Calculated properties

initially bare monoclinic ZrO2(-111), then modified (O replaced by 2 F: 10.5 per nm²), recoil ejection of ZrF from the surface, kick along the outward normal to the group ZrF as a whole with ligands that it shared with its neighbours, which has 3 Zr-O, 4 Zr-F and 1 F-Zr bonds to the surface and whose Zr lies 4.33 Å below the highest atom, 1.33 nm² cell at 0 K / r²SCAN / mean Bader charge on the bonded F neighbors before the kick: -0.78 e / mean Bader charge on the bonded O neighbors before the kick: -1.31 e / mean Bader charge on the bonded Zr neighbors before the kick: 2.80 e